First-principles data

* Lu2Mn2O5 (Cmcm): r2SCAN+U maximum magnetic moment on an individual atom 4.13 μB, magnetization 0.00 T, energy of the lowest non-ferromagnetic order relative to the ferromagnetic state -29.1 meV per magnetic atom
* Ti$_{2}$AlB$_{6}$ (P6/mmm): GGA-PBE incompressibility 225 GPa